DFT results

With r²SCAN, we obtain for Ba2Be2ThO6 (space group C2/m, #12) a heat of formation of -3.2 eV per atom. With PBEsol, we obtain for Pt2PbSn (space group P-6m2, #187) a modulus of rigidity of 40 GPa and a Young's modulus (Y) of 110 GPa. Calculations on Ca7Ti8TcO24 (space group Pm, #6) with r²SCAN yield a mean atomic volume of 11 Å^3/atom. With HSE06, we obtain for Pd11Ge2Te2 (space group Fd-3m, #227) a theoretical band gap of 0.0 eV. With r²SCAN+rVV10, we obtain for Mg2Cd5Zn2S9 (42-3) (space group C2, #5) a surface energy per unit area of 0.7 J m⁻². With RPBE, we obtain for the (310) surface of InSn4Bi (space group C2/m) a surface energy per unit area of 0.2 J m⁻². With PBEsol, we obtain for La2CoCu2 (space group Cmcm, #63) a bulk elastic modulus of 69 GPa. With LDA, we obtain for Y5Si4 (010) (space group Pnma, #62) a surface energy per unit area of 1.3 J m⁻². Calculations on Cu15Si4 (space group I-43d, #220) with r²SCAN yield a heat of formation of -0.1 eV per atom. With r²SCAN, we obtain for ReOs3Ir3 (space group Pbcm, #57) a net magnetization of 0.0 μB per atom. With r²SCAN, we obtain for TmAg3Cl6 (space group R-3) a bulk elastic modulus of 26 GPa. Calculations on the He_i defect in Zr4CN (space group I4_1md, #109) with r²SCAN yield a change in the cell's net magnetic moment due to a single helium interstitial of 0.00 μB.